Calculated properties

With r2SCAN0, we obtain for BaSrAgBi (space group F-43m) (+2% biaxial strain in the (111) plane) an elastic strain energy of 4.207 meV atom⁻¹ and a mean in-plane stress (negative in compression) of 1.121 GPa.